With HSE, we obtain for MoTa3 (P4/nmm) an enthalpy of formation of -0.12 eV/atom.

Calculations on Ga2AlZr (P4/mmm) with HSE yield a calculated bandgap of 0.00 eV.

Calculations on AlBN2 (R3m) (external pressure of 6 GPa) with HSE yield a calculated E_g (direct) of 5.436 eV.

Calculations on NiPt7 (Fm-3m) with GGA-PBEsol yield a density of states N(E) averaged over approximately E_F ± 0.2 eV of 1.668 states/eV per atom, a spin polarization near E_F of -25.79 % and a largest local spin magnetic moment μ_spin of 0.904 Bohr magnetons.

Calculations on half-Heusler BiPdSc (F-43m) with MS2 yield an enthalpy of formation of -0.87 eV/atom.

With GGA-PBEsol, we obtain for spinel zinc gallium oxide (Fd-3m) (uniaxial strain ∥ [110]: +1.5%) a cell volume per atom of 10.4 Å³ per atom.

Calculations on GaRhRuNb (F-43m) with HSE yield a calculated bandgap of 0.00 eV.

With r²SCAN, we obtain for CdMg2Ba3O6 (C2) a cell volume per atom of 17.7 Å³ per atom.

Calculations on PNO (I2_12_12_1) with r²SCAN yield a softest optical mode frequency at q = 0 (negative if unstable) of 229.3 cm-1, a mean κ_lat (T = 300 K) of 58.19 W m⁻¹ K⁻¹ and an average lattice thermal conductivity of the isotopically pure crystal at 300 K of 58.26 W m⁻¹ K⁻¹.

With HISS, we obtain for Al4Ga2N3As3 (Cm) (uniaxial strain ∥ [100]: -0.8%) (remark: doubtful) a calculated bandgap of 0.56 eV.

Calculations on ZrAl2 (P6/mmm) (-4.5% uniaxial strain along [1-100], other dimensions held) with WC yield a density of states N(E) averaged over approximately E_F ± 0.2 eV of 0.364 states/eV per atom and a mean magnitude of the group velocity on the Fermi surface of 6.538 10⁵ m/s.

With HSE, we obtain for Tl2Au2Se3S (Amm2) (remark: doubtful) a calculated bandgap of 0.46 eV.

Calculations on ZnRbAs (P6_3/mmc) with DFT-LDA (remark: without LO-TO splitting) yield a highest phonon wavenumber at q = 0 (without LO–TO splitting) of 248 cm-1.

With r²SCAN, we obtain for Nb3K2CsO9 (P3m1) a calculated bandgap of 3.02 eV.

Calculations on Al2GeSe (I-42d) with HSE (remark: doubtful: it includes the strain energy of another functional's geometry) yield an enthalpy of formation of -0.43 eV/atom.

With HSE, we obtain for Na2HgSiS4 (I-42m) (on the lattice of Na2HgSiSe4) a calculated E_g (direct) of 2.161 eV.

Calculations on Pt3Pd3Co2 (Fmmm) with v2-sregTM yield a magnetization M of 0.79 Bohr magnetons per atom.

Calculations on Cs4Cu4TeSe3 (Cm) with r²SCAN yield an enthalpy of formation of -0.82 eV/atom.

With GGA-PBEsol, we obtain for Mg4Hg2SeTe5 (P3m1) (remark: without LO-TO splitting) a highest phonon wavenumber at q = 0 (without LO–TO splitting) of 293 cm-1.

Calculations on Ru4NbTaTi2 (P4/mmm) with HSE yield a cell volume per atom of 14.9 Å³ per atom.

With MS2, we obtain for InMgAgS3 (Cm) (remark: doubtful: it includes the strain energy of another functional's geometry) an enthalpy of formation of -0.80 eV/atom.

With GGA-PBEsol, we obtain for SnZn2Cs2Te4 (C2/m) a cell volume per atom of 34.6 Å³ per atom.

With PBEsol+SOC, we obtain for corundum vanadium trioxide (biaxially strained by -3% in the (10-10) plane) a magnetization M of 0.42 Bohr magnetons per atom.

With GGA-PBEsol, we obtain for SrCoO6Br (P312) (+1% uniaxial strain along [0001]) (remark: doubtful) a one-third of the trace of the high-frequency dielectric tensor of 7.905 and a n_avg (long-wavelength limit, mean over directions) of 2.812.